a-Si:H with 10 at.% H (H12Si108 model), reaction Si-H + CH3OH → Si-OCH3 + H2 of one molecule with one Si-H bond, at one 1.5 Å bond picked for a low transition state, with the attacked Si bonded to H at 1.50, Si at 2.35, Si at 2.45 and Si at 2.49 Å, and the leaving H to 1 Si, in the product by r2SCAN+rVV10 (remark: a learned potential made the glass) -> Si(attacked)–O(molecule) distance 1.68 Å